formula	space group	theory	result
YScO₃(100) on tetragonal BaTiO₃(110), lattice match 2	-	r²SCAN+rVV10	work of separation 2.65 J/m^2; shortest nearest-neighbour distance across the interface 1.98 Å; interface dipole potential step ΔV -0.0554 eV
B₂AsP (001) surface	I4̄2d, no. 122	r²SCAN+rVV10	surface energy 2.23 J/m^2
SrNi4Sn2	I4/mcm	r2SCAN	formation energy per atom -0.29 eV/atom
RbNdO₂(0001) on SrSe(100)	-	r²SCAN+rVV10	work of separation 0.154 J/m^2; shortest nearest-neighbour distance across the interface 3.89 Å; interface dipole potential step ΔV -0.166 eV